{"formula": "amorphous phase of InGaZnO4 (270 K/ps quench)", "case": "O atom (bonded to 1 In, 1 Ga and 1 Zn; 3.40 Å from the defect) at interstitial H (charge -1; as a hydroxyl; nearest metals Ga at 2.2 Å, Ga at 2.3 Å, Ga at 2.6 Å, Zn at 2.7 Å and Ga at 2.8 Å)", "xc": "r²SCAN", "remark": "not checked against measurements; a learned potential made the glass; metals trap two of the electrons, and in HSE06 such forms are almost never as stable as charge +1; includes a lasting rearrangement of the glass; without the cell's charged background, about 0.2 eV higher per unit of positive charge; with the core hole its sign may differ", "initial-state O 1s binding energy relative to the average for oxygen in the defect-free film [eV]": 0.20, "O 1s BE shift (initial state only, same atom, defective minus pristine) [eV]": 0.26}